{"compound": "LiCrF₄", "space_group": "No. 14", "method": "HSE06", "calculated minimum direct band gap [eV]": 5.18}
{"compound": "Cs₂MnBr₄Cl₂", "space_group": "No. 139", "method": "HSE06", "calculated minimum direct band gap [eV]": 1.22}